Compound  Functional  Remark  Ir-O distance in the transition state (breaking bond) [Å]  Magnitude of the transition state's imaginary frequency (rigid slab) [cm-1]  Net Bader charge on the adsorbate in the transition state [e]  Zero-point correction to the forward barrier [eV]
the reaction Ir(CH2CHCH2)(CO)3* → Ir(CH2CHCH2)(CO)2* + CO* on Ir(111)  rev-vdW-DF2  it probably has a faster way to split  2.81  112  -0.36  -0.02